Computed values

We ran DD-r2SCAN on a pair made of a hafnium-on-silicon substitution and a nitrogen-on-oxygen substitution in quartz (silica) (P3221) (in its lowest form at each charge) (remark: not checked against measurements) and found that its relaxation volume of the defect with charge +1, electron chemical potential at the VBM is 14.2 Å^3 and its defect relaxation volume in charge state +1 at EF = E_CBM is 34.9 Å^3.

We ran r2SCAN on a pair made of an arsenic-on-silicon substitution and a nitrogen-on-carbon substitution in 4H-silicon carbide (in its lowest form at each charge) (remark: not checked against measurements) and found that its relaxation volume of the defect with charge +1, electron chemical potential at the VBM is 3.3 Å^3, its defect relaxation volume in charge state +1 at EF = E_CBM is 3.6 Å^3, its gradient of formation energy against tensile biaxial strain, (001) plane, charge +1, p-type limit (EF at VBM) is -161 meV/%, its minimum ∂E_form/∂ε over orientations, uniaxial tension along [100] with lateral relaxation, charge state +1, Fermi level at Ev is -99 meV/% and its max ∂E_form/∂ε for [100] uniaxial stress, tension positive, maximum taken over orientations, charge state q = +1, εF = VBM is 4 meV/%.

When an iron-on-silicon substitution in beta-silicon nitride (in its lowest form at each charge) is calculated with r2SCAN (remark: not checked against measurements), the relaxation volume of the defect with charge -1, electron chemical potential at the VBM is 7.7 Å^3 and the defect relaxation volume in charge state -1 at EF = E_CBM is 5.4 Å^3.

We ran DD-r2SCAN on Mg on Ga's site next to Zn on Ga's site in β-Ga2O3 (C2/m) (in its lowest form at each charge) (remark: the pair may not be bound; not checked against measurements) and found that its relaxation volume of the defect with charge -2, electron chemical potential at the VBM is 6.5 Å^3, its defect relaxation volume in charge state -2 at EF = E_CBM is -7.9 Å^3, its gradient of formation energy against tensile biaxial strain, (001) plane, charge -2, p-type limit (EF at VBM) is -129 meV/% and its formation energy change per unit tensile strain under [100] uniaxial stress, q = -2, EF at the valence band maximum is -28 meV/%.

We ran HSE06 on a pair made of a nitrogen-on-oxygen substitution and a titanium-on-magnesium substitution in periclase (magnesium oxide) (in its lowest form at each charge) (remark: not checked against measurements) and found that its relaxation volume of the defect with charge +1, electron chemical potential at the VBM is 2.6 Å^3, its defect relaxation volume in charge state +1 at EF = E_CBM is 12.9 Å^3, its gradient of formation energy against tensile biaxial strain, (001) plane, charge +1, p-type limit (EF at VBM) is -36 meV/% and its formation energy change per unit tensile strain under [110] uniaxial stress, q = +1, EF at the valence band maximum is -17 meV/%.

When a pair made of a hafnium-on-aluminum substitution and the hydrogen interstitial in α-alumina (in its lowest form at each charge) is calculated with HSE06 (remark: not checked against measurements), the relaxation volume of the defect with charge -1, electron chemical potential at the VBM is 15.1 Å^3 and the defect relaxation volume in charge state -1 at EF = E_CBM is 6.9 Å^3.

We ran HSE06 on the rhodium interstitial in monoclinic hafnium oxide (in its lowest form at each charge) (remark: not checked against measurements) and found that its relaxation volume of the defect with charge +2, electron chemical potential at the VBM is 8.9 Å^3 and its defect relaxation volume in charge state +2 at EF = E_CBM is 9.0 Å^3.

We ran HSE06 on Ti on Al's site next to Zr on Al's site in wurtzite AlN (P63mc) (in its lowest form at each charge) (remark: not checked against measurements) and found that its relaxation volume of the defect with charge +1, electron chemical potential at the VBM is 12.4 Å^3, its defect relaxation volume in charge state +1 at EF = E_CBM is 19.4 Å^3, its gradient of formation energy against tensile biaxial strain, (001) plane, charge +1, p-type limit (EF at VBM) is -281 meV/%, its minimum ∂E_form/∂ε over orientations, uniaxial tension along [100] with lateral relaxation, charge state +1, Fermi level at Ev is -114 meV/% and its max ∂E_form/∂ε for [100] uniaxial stress, tension positive, maximum taken over orientations, charge state q = +1, εF = VBM is -93 meV/%.

When a pair made of an iron-on-gallium substitution and a tin-on-gallium substitution in wurtzite gallium nitride (in its lowest form at each charge) is calculated with DD-r2SCAN (remark: not checked against measurements), the relaxation volume in charge state 0 is 9.1 Å^3, the slope of the defect formation energy versus biaxial strain in the (001) plane (tensile positive) for charge state 0 is -204 meV/%, the strain sensitivity of the defect formation energy under [100] uniaxial tensile stress, signed minimum over orientations (q = 0) is -77 meV/% and the highest slope of formation energy vs. tensile strain among defect orientations, uniaxial stress along [100], charge 0 is -64 meV/%.

When Si on B's site next to a vacancy of B in BN (F-43m) (in its lowest form at each charge) is calculated with HSE06 (remark: not checked against measurements), the relaxation volume in charge state 0 is 7.7 Å^3, the min. slope of formation energy vs. (001) biaxial tensile strain across orientational variants of the defect, charge 0 is -338 meV/%, the (dE_f/dε_∥)_max over orientations, (001) biaxial strain, tension positive, q = 0 is -227 meV/%, the strain sensitivity of the defect formation energy under [110] uniaxial tensile stress, signed minimum over orientations (q = 0) is -182 meV/% and the highest slope of formation energy vs. tensile strain among defect orientations, uniaxial stress along [110], charge 0 is -111 meV/%.

We ran HSE06 on a tellurium-vacancy complex in diamond (carbon) (in the lowest form on its migration path) (remark: depends on the cell's size; the same calculation in r2SCAN missed its lab check) and found that its relaxation volume in charge state 0 is 10.2 Å^3.

When a zinc divacancy in zincblende zinc selenide (in its lowest form at each charge) is calculated with HSE06 (remark: the pair may not be bound; an unsure charge correction; not checked against measurements), the relaxation volume of the defect with charge -4, electron chemical potential at the VBM is -14.4 Å^3 and the defect relaxation volume in charge state -4 at EF = E_CBM is -60.6 Å^3.